Computed values

Th3Mo2Os5 in #187 was studied in r²SCAN, where its cell volume per atom equals 19.2 A^3/atom.